Simulation summary

According to r2SCAN, Al₂Cu₂Se₃S [C2, no. 5] (remark: no self-trapped carrier was found) has a hole self-trapping energy of 0.00 eV.
At the r2SCAN level, the (111) surface of Al₂Hf [Fd3̄m, no. 227] shows a surface energy of 1.6 J/m2.
According to band alignment in G0W0 (on r2SCAN's bands), the (001) surface of Al₂NaKTe₂S₂ [C2/c, no. 15] (against: water) has an ionisation energy by G0W0 of 6.70 eV, an electron affinity by G0W0 of 2.84 eV, a margin for making hydrogen at pH 7 by G0W0 of 1.18 eV, a margin for making oxygen at pH 7 by G0W0 of 1.45 eV and a limiting margin for splitting neutral water by G0W0 at the most stable face of 1.18 eV.
According to the study of doping limits (r2SCAN, against HSE06's band edges), TiZnCs₂S₄ [Fddd, no. 70] has a p-type doping limit above the valence-band top of 0.13 eV and a n-type doping limit below the conduction-band bottom of 0.06 eV.
At the r2SCAN level, Al₈Pt₄LiNa [R3̄m, no. 166] shows a net moment of 0.0 μB/atom.
According to the study of doping limits (r2SCAN, against HSE06's band edges), IrCoP₄ [P2₁, no. 4] has a p-type doping limit above the valence-band top of -0.39 eV and a n-type doping limit below the conduction-band bottom of 0.07 eV.
According to r2SCAN, Pt₄Er₃ [R3̄, no. 148] (remark: 4f moments left out) has a net moment of 0.0 μB/atom.
According to r2SCAN+rVV10, YKO₂ [R3̄m, no. 166] has a volume of 16 Å³/atom.
According to r2SCAN, In₂Cu₂Tl₃Li₂NaS₁₀ [C2, no. 5] has an energy of formation of -0.7 eV/atom.
At the r2SCAN level, CsBaBi2Nb3O12 [Cm] shows a net moment of 0.0 μB/atom.
According to HSE06, MgDy₂GeO₆ [P2₁/c, no. 14] has a volume of 11 Å³/atom.
At the HSE06 level, LaSCl [F-43m] shows a computed least direct gap of 4.57 eV and a computed band gap with spin-orbit coupling of 4.42 eV.
According to r2SCAN, Al₃Ni₂Sr [Cmcm, no. 63] has a bulk modulus of 91 GPa.
According to the study of doping limits (r2SCAN, against HSE06's band edges), BiHoBa₂O₆ [R3̄, no. 148] has a p-type doping limit above the valence-band top of 1.08 eV and a n-type doping limit below the conduction-band bottom of 0.43 eV.
According to PBEsol, BeZnCd₂Te₄ [Pc, no. 7] has a bulk modulus of 47 GPa.
At the r2SCAN level, Ga₂Mn₂CaC [P4/mmm, no. 123] shows a largest atomic moment of 2.72 μB, a magnetisation of 0.00 T, a size of the spin polarisation at Fermi level of 0.00 % and a lead of parallel spins over the best other order of -18 meV per magnetic atom.
According to r2SCAN, ZnBeTe2 [I-42d] has an electronic permittivity by r2SCAN of 7.38.
According to r2SCAN, Cu₁₉Ba₂Li₁₀ [P6̄m2, no. 187] has a net moment of 0.0 μB/atom.
At the r2SCAN level, the (010) surface of PbLiB₅O₁₀ [P2₁/c, no. 14] shows an ionization energy of 7.2 eV.
According to r2SCAN, stumpflite (PtSb) has a shear modulus of 33 GPa and a Young's modulus of 92 GPa.
At the HSE06 level, Sc₃BO₆ [Pnma, no. 62] shows a computed least direct gap of 6.35 eV, a density of 3.71 g/cm³ and an energy above competing phases of 28 meV/atom.
At the r2SCAN level, Re₃MgCa₂ [P6₃/mmc, no. 194] shows an energy of formation of 0.2 eV/atom.
At the r2SCAN level, SnNbZr₂YC₃ [P6₃mc, no. 186] shows a net moment of 0.0 μB/atom.
According to r2SCAN+rVV10, the (001) surface of GeNbSe [C2/m, no. 12] has a surface energy of 0.5 J/m2.
According to r2SCAN+rVV10, Zr₂Sc₁₄Mg₇Te₂₈Se₄ [Cm, no. 8] (ISPIN = 1) has a computed band gap of 0.6 eV.
At the r2SCAN+rVV10 level, Li4HgCdSn2S8 [P1] shows an energy of formation of -0.9 eV/atom.
At the r2SCAN level, the (31̄2̄1) surface of RhNi₃Te₈ [R3̄, no. 148] shows a surface energy of 0.4 J/m2.
At the r2SCAN level, Co₃VTa₂ [P6₃/mmc, no. 194] (remark: the magnetic order is undecided) shows a largest atomic moment of 0.31 μB, a magnetisation of 0.19 T, a size of the spin polarisation at Fermi level of 26 % and a lead of parallel spins over the best other order of 2.4 meV per magnetic atom.
At the r2SCAN level, the (101̄8) surface of Zr₅Hf₂B₄N₄ [P6₃/mmc, no. 194] shows a surface energy of 2.4 J/m2.
According to r2SCAN+U+rVV10, V₂TiLiF₁₅ [R3c, no. 161] has a barrier to sliding of 2.62 meV/Å².
At the PBEsol level, InPdMg [F4̄3m, no. 216] shows a net moment of 0.0 μB/atom.
At the r2SCAN level, TaNb38O40 [P1] shows a bulk modulus of 260 GPa.